DFT results

According to r2SCAN meta-GGA, a Zn atom (bonded to 4 O; 3.14 Å from the defect) at interstitial H (charge -1; as a hydroxyl; nearest metals Ga at 2.4 Å, In at 2.5 Å, In at 2.7 Å, In at 2.9 Å and In at 3.1 Å) in a-InGaZnO$_4$ (remark: not checked against measurements; a learned potential made the glass; metals trap two of the electrons, and in HSE06 such forms are almost never as stable as charge +1; includes a lasting rearrangement of the glass; without the cell's charged background, about 0.2 eV higher per unit of positive charge; with the core hole its sign may differ) has a Zn 1s binding energy shift without final-state effects, relative to the Zn average in the defect-free film of -0.02 eV and a Zn 1s binding energy shift in the initial-state approximation, relative to the same atom without the defect of -0.08 eV.